When HfSe6TaZr (space group R3, rhombohedral) is calculated with r²SCAN+D3(BJ), the V/N is 24 Å^3/atom.

We ran PBEsol on a B(C) center (next to 3 Hf and 3 Nb) in C7Hf2Nb2Ti3 (space group R-3m, rhombohedral) (doped with 4.76% boron) and found that its N(E) within ~0.4 eV of EF is 0.228 states/eV per atom.

We ran PBEsol on the (10-11) surface of Ta5Ni8 (space group R-3m) (4.1 Å film) and found that its N(E) within ~0.2 eV of EF is 1.218 states/eV per atom.

We ran PBEsol on a Sn(Sr)⁰ center in Mg6Sn3Sr2 (space group P31m, trigonal) (relative to the pure elements, supercell of 33 atoms) and found that its defect formation energy is 2.3 eV.

We ran mBEEF on the (010) face of O4SrW (space group Cmc2_1, orthorhombic) (slab thickness = 14.5 Å) and found that its ionization energy is 7.1 eV.

When a Ti(In)⁰ center in Fe4InTi (space group F-43m, cubic) (relative to the pure elements, supercell of 24 atoms) is calculated with r²SCAN+rVV10 (remark: doubtful: it includes the strain energy of another functional's geometry), the defect formation energy is -0.9 eV.

We ran r2SCAN on the (100) face of EuF7Sn (space group P2_1, monoclinic) (slab thickness = 11.8 Å) and found that its electron affinity is 8.2 eV.

We ran HSE06 on a V(Se)⁰ center (site 1 of 4) in Mg2Pb5Se7 (space group P-1, triclinic) (periodic cell with 28 atoms) and found that its calculated width of the largest electronic gap close to EF is 0.749 eV and its calculated highest occupied to lowest unoccupied eigenvalue gap is 0.749 eV.

We ran r²SCAN+SOC on MgAu3Zn4 (space group C2/m) (remark: doubtful: it includes the strain energy of another functional's geometry) and found that its enthalpy of formation is -0.3 eV atom⁻¹.

When a sheet of IrSnS4 (space group C2/m) (4 layers) is calculated with LDA, the workfunction is 6.4 eV.

We ran WC on the (110) face of CuO6V2 (space group P-1, triclinic) (slab thickness = 9.6 Å) and found that its ionization energy is 7.8 eV.

We ran PBEsol on a Mo(Mn) center in AlMnRuTi (space group F-43m, cubic) (1/8 substitution) and found that its N(E) within ~0.4 eV of EF is 0.887 states/eV per atom, its spin polarisation in the vicinity of the Fermi level is -62.36 % and its highest spin moment of any atom is 2.453 μ_B.